Computed values

formula	symmetry	theory	E_above_hull [meV/atom]	cohesive energy of the solid [eV per atom]	ρ_calc [g cm⁻³]	formation enthalpy with spin-orbit coupling [eV per atom]
CdRuTeO₆	P3̄1c	r2SCAN meta-GGA	14	4.14	6.45	-1.168